DFT results

Calculations on anatase TiO₂ with 3 B_Ti + 1 B_i per 16 f.u. (most stable of the configurations tested, unstressed) with LDA (remark: the same calculation in r2SCAN+rVV10 missed its lab check; the rutile cell can't hold a distortion that may lower it; these methods wrongly put other TiO2 phases below rutile) yield an energy relative to the rutile phase of 44.2 meV per formula unit.
With LDA, we obtain for anatase TiO2 with 1 V for Ti and 1 N for O in 16 formula units (lowest arrangement found, stress-free) (remark: the same calculation in r2SCAN+rVV10 missed its lab check; these methods wrongly put other TiO2 phases below rutile) an energy relative to the rutile phase of -29.3 meV per formula unit.
Calculations on an α-PbO₂-type TiO₂ supercell of 16 formula units with 3 Ti replaced by Ta and another 1 by Li (most stable of the configurations tested, unstressed) with GGA-PBEsol (remark: the same calculation in r2SCAN+rVV10 missed its lab check; the rutile cell can't hold a distortion that may lower it; these methods wrongly put other TiO2 phases below rutile; the α-PbO2-type cell's phonons weren't tested) yield an energy relative to the rutile phase of -13.7 meV per formula unit.
With HSE06 on r2SCAN+rVV10 geometries, we obtain for α-PbO2-type TiO2 with 2 Y for Ti and 1 W for Ti in 16 formula units (lowest arrangement found, stress-free) (remark: the same calculation in r2SCAN+rVV10 missed its lab check; the rutile cell can't hold a distortion that may lower it; the α-PbO2-type cell is partly reconstructed; these methods wrongly put other TiO2 phases below rutile; the α-PbO2-type cell's phonons weren't tested) an energy relative to the rutile phase of -62.7 meV per formula unit.
With LDA, we obtain for α-PbO2-type TiO2 with 4 V for Ti and 1 Ti vacancy in 16 formula units (most stable of the configurations tested, unstressed) (remark: the same calculation in r2SCAN+rVV10 missed its lab check; these methods wrongly put other TiO2 phases below rutile; the α-PbO2-type cell's phonons weren't tested) an energy relative to the rutile phase of -25.0 meV per formula unit.